{"formula": "Hf1 Sb1 Zr1", "sg": "P4/nmm, #129", "xc": "DFT (r2SCAN)", "worst-axis resistivity scaling figure of merit ρ_0 × λ [×10⁻¹⁶ Ω m²]": 32.1}
{"formula": "As2 Pt1 Ti6", "sg": "P6̄2m, #189", "xc": "DFT (r2SCAN)", "E_form [eV atom⁻¹]": -0.85}
{"formula": "tetradymite-type Bi₂Te₂Se", "xc": "r2SCAN+rVV10 shifted to the HSE06 gap", "calculated absorption edge offset above E_g [eV]": 0.41, "absorption threshold for vertical transitions at α = 10 μm⁻¹ [eV]": 1.56, "589 nm absorption coefficient due to k-conserving transitions [per μm]": 45, "ideal solar cell efficiency for a 0.5 μm thick absorber with direct absorption only [%]": 18.2}
{"formula": "In1 Rb1 S2", "sg": "C2/c, #15", "xc": "r2SCAN+rVV10", "energy separation between the two highest valence bands [eV]": 0.00}
{"formula": "O6 Ta1 Ti1 V2", "sg": "P1, #1", "xc": "r2SCAN+U", "calculated bandgap [eV]": 1.25}
{"formula": "Cl2 F1 K1 Pd1", "sg": "P4/mmm, #123", "xc": "hybrid DFT (HSE06)", "calculated minimum direct band gap [eV]": 2.41}
{"formula": "Co3 Cr1 O16 P4", "sg": "Pm, #6", "xc": "r2SCAN+U", "average Bader volume per Co atom [Å^3]": 7.9, "average Bader volume per Cr atom [Å^3]": 8.0, "average Bader volume per P atom [Å^3]": 2.7, "average Bader volume per O atom [Å^3]": 13.9}
{"formula": "Ca2MoO4", "sg": "Pbca", "xc": "r2SCAN+U", "G [GPa]": 58.2, "Young's modulus [GPa]": 154, "ν": 0.32, "theoretical density [g cm⁻³]": 4.31, "bulk modulus under hydrostatic loading [GPa]": 142, "universal anisotropic index": 0.52}
{"formula": "Sc2HfTiN4", "sg": "P2/m", "xc": "DFT (r2SCAN)", "cell volume per atom [Å³/atom]": 10.9}
{"formula": "Cl6 In2 Sn1 Sr1", "sg": "R3, #146", "xc": "r2SCAN+rVV10", "⟨q_Bader⟩(Sr) [e]": 1.62, "⟨q_Bader⟩(In) [e]": 0.78, "⟨q_Bader⟩(Sn) [e]": 1.34, "⟨q_Bader⟩(Cl) [e]": -0.75}
{"formula": "Fe7 Pt6", "sg": "R3̄m, #166", "xc": "DFT (r2SCAN)", "worst-axis resistivity scaling figure of merit ρ_0 × λ [×10⁻¹⁶ Ω m²]": 21.1, "transport spin polarization P_t [%]": 58}
{"formula": "Pb2MgO2Cl2", "sg": "C2/m", "xc": "r2SCAN+rVV10", "cell volume per atom [Å³/atom]": 20.1}
{"formula": "Cu4 Mg4 Y3", "sg": "Immm, #71", "xc": "DFT (r2SCAN)", "electric field gradient V_zz at Mg [×10²¹ V/m²]": -1.12, "asymmetry parameter η of the Mg EFG tensor": 0.76, "magnitude of C_Q(Mg) [MHz]": 5.40, "frequency of the uppermost Mg NQR line [MHz]": 1.49}
{"formula": "Cu1 Sb1 Te3", "sg": "P2₁/m, #11", "xc": "r2SCAN+rVV10", "Im ε_inter at ħω = 3 eV": 15, "Im ε_inter at ħω = 5 eV": 6.5}
{"formula": "Ag1 F5 Zn1", "sg": "C2/c, #15", "xc": "DFT (r2SCAN)", "electron effective mass [m0]": 2.40}
{"formula": "Ba1 C2 Cd1 O6", "sg": "R3̄, #148", "xc": "DFT (r2SCAN)", "basal-plane hole effective mass [m0]": 3.6, "c-axis hole mass m_h,c [m0]": 6.2}